Computed values

| Compound | System | Functional | Remark | Result |
|---|---|---|---|---|
| a-InGaZnO4 (cooling rate 3 K/ps) | O atom (neighbours Ga at 1.85 Å (which has 5 O), Zn at 2.07 Å (5 O), In at 2.12 Å (6 O); H at 2.16 Å; 2.16 Å from the defect) at interstitial H (charge 0; as H on metal; nearest metals Zn at 1.8 Å, Ga at 2.2 Å, Zn at 2.4 Å, Zn at 2.6 Å and Ga at 2.7 Å) | LAK on r²SCAN geometries | a learned potential made the glass; this form is never the stable one in HSE06 | s-like net spin within the atom's PAW radius 0.005 electrons; p spin population ρ_p inside the atom's PAW sphere 0.151 electrons |
| OH-terminated α-quartz SiO2(0001) with 9.7 OH nm⁻² as geminal silanols | C atom (bonded to 3 H and C; one of 3 alike) of intact adsorbed AlEt3, at a coverage of 0.70/nm² | HSE06 ΔSCF on r²SCAN+rVV10 geometries | its lab check passed, but had no case like this | BE(C 1s) relative to E_vac of the surface prior to adsorption (single-line experimental calibration) 289.47 eV |